{"formula": "Ga3AgAsPSe2", "sg": "P2", "case": "ordered, space group P2", "xc": "PET-OMAD-S (machine-learned potential)", "B0 [GPa]": 63}
{"formula": "ScKTe2", "sg": "R-3m", "xc": "DFT-PBEsol", "B0 [GPa]": 33}
{"formula": "Zn2Cu2Pd", "sg": "R-3m", "xc": "DFT-PBEsol", "B0 [GPa]": 151}
{"formula": "CaKClBr2", "sg": "Cmcm", "xc": "DFT-PBEsol", "B0 [GPa]": 22}
{"formula": "AgRu4Nb3", "sg": "I4/mmm", "xc": "DFT-PBEsol", "B0 [GPa]": 246}
{"formula": "InCu2Sb", "sg": "P21/m", "xc": "PET-OMat-S (machine-learned potential)", "B0 [GPa]": 62}
{"formula": "C2H9N4O4As", "sg": "Cc", "xc": "SevenNet-0+D3(BJ) (machine-learned potential)", "B0 [GPa]": 15}
{"formula": "delafossite CuScO2", "sg": "R-3m", "xc": "DFT-HSE06", "B0 [GPa]": 147}
{"formula": "HgCd2SSe2", "sg": "Cm", "xc": "DFT-r2SCAN", "B0 [GPa]": 54}
{"formula": "Ag2PdMg4", "sg": "R-3m", "xc": "DFT-PBEsol", "B0 [GPa]": 65}
{"formula": "Ba2NaKBr6", "sg": "R3", "xc": "PET-OMAD-S (machine-learned potential)", "B0 [GPa]": 14}
{"formula": "YGaCl6", "sg": "R-3", "case": "on the lattice of BiGaCl6", "xc": "SevenNet-0 (machine-learned potential)", "B0 [GPa]": 8}
{"formula": "Rb", "sg": "Im-3m", "xc": "r2SCAN+rVV10", "B0 [GPa]": 3, "measured": "bulk modulus 2.6 GPa (cubic, 298 K)"}
{"formula": "Pd6Zn2B", "sg": "Fm-3m", "case": "in the Mg2Pd6B lattice", "xc": "PET-MAD-S 1.6 (machine-learned potential)", "B0 [GPa]": 125}
{"formula": "BiNa2Rb", "sg": "Pmmn", "xc": "WC", "B0 [GPa]": 12}
{"formula": "SnSi4", "sg": "Imm2", "xc": "PET-OMAD-S (machine-learned potential)", "B0 [GPa]": 74}